Simulation summary

According to EAM (force field), TiAgAl2 (P4/mmm) (at 4.5 GPa) (remark: doubtful: it relaxed to a cell whose proportions differ from the given one's by over 8%) has a volume per atom of 16.4 Å^3/atom.
At the PBE level, RuIrGeSi (P4mm) (-0.5% biaxial strain parallel to (001)) shows a volume per atom of 13.8 Å^3/atom.